Simulation summary

Formula & System & Functional & Remark & Result \\
\hline
amorphous Al$_2$O$_3$ with 7.2 OH/nm² & reaction HfCp2Me2 → Hf(C5H5)2Me* + Me* (HfCp2Me2 = bis(cyclopentadienyl)dimethylhafnium), supercell area of 1.11 nm² & ωB97M-V//r²SCAN+rVV10 & not checked against measurements; one patch of a glass that a learned potential made; other bonds change too; the slab has a lower form & reaction energy with the products still adsorbed and the surface annealed, referenced to the separated reactants -1.60 eV \\
Al(CH$_3$)Cl$_2$ on the Al/Sc-terminated (111) surface of Al$_3$Sc & - & r²SCAN+rVV10//rev-vdW-DF2 & the same calculation in rev-vdW-DF2 missed its lab check on binding energies & adsorption Gibbs free energy ΔG$_{ads}$(T, p) at T = 200 °C and p = 10 Pa, harmonic approximation -0.49 eV; adsorption Gibbs free energy ΔG$_{ads}$(T, p) at T = 300 °C and p = 10 Pa, harmonic approximation -0.24 eV; adsorption Gibbs free energy ΔG$_{ads}$(T, p) at T = 400 °C and p = 10 Pa, harmonic approximation 0.01 eV \\
charge-compensated Sr-doped tetragonal Hf$_{0.5}$Zr$_{0.5}$O$_2$ (P42/nmc) with Sr on 3.12% of cation sites and vacancies on 1.56% of O sites & zero external stress, random alloy modelled by one Zr$_{16}$Hf$_{15}$SrO$_{63}$ SQS & r²SCAN+rVV10 & not checked against measurements; the tetragonal cell is distorted, and is tetragonal only on average; the atoms moved further after the cell was relaxed, which leaves some stress & shortest cell edge in the pseudocubic setting 5.086 Å; b$_{pc}$ (a$_{pc}$ ≤ b$_{pc}$ ≤ c$_{pc}$) 5.087 Å; largest pseudocubic lattice parameter 5.189 Å \\
reaction Ni(CH2CHCH2)(Cp)* → Ni(Cp)* + CH2CHCH2* on Ni-terminated δ-Ni2Si(100) (axes b < a < c) & - & r²SCAN+rVV10//rev-vdW-DF2 & the same calculation in rev-vdW-DF2 missed its lab check; the saddle is mainly another motion than the bond's breaking & energy barrier for the surface reaction from the adsorbed initial state 0.22 eV; apparent activation barrier, referenced to the gas-phase reactant -3.35 eV \\
N in place of one Ta atom 0.8 Å below the Si-terminated TaSi2(10-12) surface & N relaxes off the site & r²SCAN+rVV10 on rescaled rev-vdW-DF2 geometries & the same calculation in rev-vdW-DF2 missed its lab check on pure metals; a host atom moved far off its site; metastable, as a structure with a displaced host atom lies lower & substitutional incorporation energy (N source: gaseous NH$_3$ minus 3/2 H$_2$, Ta sink: crystalline Ta) 3.23 eV; energy of the impurity at this site relative to the same kind of site 4.2 Å deep (negative means more stable here) -2.05 eV \\
the aqueous cleavage of the Nb-O bond of NbO(OH)2-ONbO(OH)2 (a cluster model of Nb2O5) by HF2⁻ & 3 further explicit waters, etchant at 1 mol/L, a path on which the metal first binds the new group & ωB97M-V/C-PCM//B3LYP-D4 & this method missed its lab check; includes the metal's uptake of water; the metal may hold too few waters; forms with a further bridge, which can be much lower, were left out & ΔG$_{RC}$ relative to isolated reactants (T = 25 °C) -14.6 kJ/mol; Gibbs free energy at 25 °C of intermediate Int1 (after the metal binds a new ligand other than water, before bond cleavage) referenced to the infinitely separated reactants -103.2 kJ/mol; relative free energy of TS2 at 25 °C (Nb-F bond formation, separated reactants taken as zero) -50.6 kJ/mol; Gibbs free energy of the second intermediate (bond intact, new non-water ligand on the metal) relative to the separated reactants at 25 °C -129.4 kJ/mol; relative Gibbs energy of the third transition state (hydrogen transfer, 25 °C, separated reactants = 0) -72.4 kJ/mol; Gibbs free energy of the third intermediate (bond intact, new non-water ligand on the metal) relative to the separated reactants at 25 °C -95.5 kJ/mol \\
reaction GaF$_2$(NH$_2$)(g) + e⁻ → GaF$_2$⁻(g) + NH$_2$⁺(g) + e⁻ & - & ωB97M-V//ωB97X-D3(BJ) & not checked against measurements & thermochemical threshold E$_{th}$(0 K) 11.87 eV \\
gas-phase reaction Ni(tmeda)Cl2 → Ni(CH3N(CH2)CH2CH2N(CH3)CH3)Cl + HCl & tmeda: tetramethylethylenediamine & CCSD(T)//PBE0-D3(BJ) & the same calculation in ωB97M-V missed its lab check on main-group barriers; the saddle lies below the separated products; a bond opens before this saddle, over an unknown barrier & ΔH‡(298 K), single step 214.1 kJ/mol \\
a-SiN:H ([H] = 20 at.%, cell composition Si$_{44}$N$_{62}$H$_{26}$) & one triplet O2 molecule, bottleneck in one amorphous cell, ringed by 7 Si and 7 N atoms, centred 1.92 Å from the closest atom of the unperturbed matrix, shortest contact d(O–H) = 2.18 Å, at the TS & r²SCAN+rVV10 & the glass is a bond-switching model; the search can miss sites where the gas takes an electron or reacts; for the intact gas, which may also react with the glass; the gas is partly an ion, which semilocal DFT favours & harmonic wavenumber ν̃ of the highest-frequency guest mode in a rigid glass matrix 1340 cm-1; ω$_{harm}$ of the guest (2nd highest mode, fixed host) 370 cm-1; 3rd highest harmonic vibrational wavenumber of the guest in the rigid glass 280 cm-1; rigid-host harmonic frequency ω of guest mode 4 (in descending order of frequency) 210 cm-1; rigid-host harmonic frequency ω of guest mode 5 (in descending order of frequency) 180 cm-1 \\
a shorted capacitor of polar (Pca21) Hf0.5Zr0.5O2 (001) between Mo(110) electrodes & 4 cation planes thick, ordered alloy, bcc Mo strained to fit the film, abrupt single-domain model, polarization counted from cubic fluorite, at the interface that the polarization points away from & r²SCAN+rVV10 & not checked against measurements & d(outermost film cations–first electrode plane) 2.78 Å; first-layer buckling of the electrode 0.27 Å; area-normalized Bader charge of the adjacent half-electrode 3.04 e/nm²; Bader atomic charge averaged over the film's outermost O atoms -1.24 e; largest outward offset of the film's O from its terminal cation layer 1.46 Å \\
O atom adsorbed on bare InP(110) & coverage of 0.68 × 10¹⁴ cm⁻² & rev-vdW-DF2//r²SCAN+rVV10 & the same calculation in r2SCAN+rVV10 missed its lab check & adsorption energy E$_{ads}$ (negative = exothermic) -4.88 eV; E$_{ads}$ (vs. ½ O$_2$) -1.80 eV \\
NiAl(110) (clean surface) & C atom (bonded to 3 H and Al; one of 2 alike) of intact adsorbed AlHMe2, coverage 1.08 × 10¹⁴ cm⁻² & PBEsol ΔSCF on r²SCAN+rVV10 geometries & its lab check passed, but had no case like this; partly dissociated, with a bond stretched by over 18% & carbon 1s electron binding energy below the Fermi level after calibration against a single experimental peak 283.06 eV \\